## hexagonal BaF$_2$ (P6$_3$/mmc)
DFT-LDA results
remark: doubtful: it includes the strain energy of another functional's geometry
energy relative to the fluorite phase: 91.93 meV per atom

## orthorhombic CaF$_2$
DFT-LDA results
energy relative to the fluorite phase: 31.75 meV per atom

## fluorite-type SrF$_2$, started as Pnma
PET-OMAD-S (machine-learned potential) results
remark: doubtful: a label or description may not fit the structure that was computed
energy relative to the fluorite phase: 0.280 meV per atom